DFT results

Cd3Zn2Se2Te3 (Cm) by MS-PBEl → calculated largest gap near E_F 0.605 eV, calculated gap between the highest occupied and lowest unoccupied levels 0.605 eV
RaAg2SiSe4 (I222), (100) surface, d_slab = 10.3 Å by DFT-PBEsol (remark: doubtful: the cells may differ in a second way, such as a distortion that only some of them made, so their differences needn't come from the stated change) → CBM depth below vacuum 3.92 eV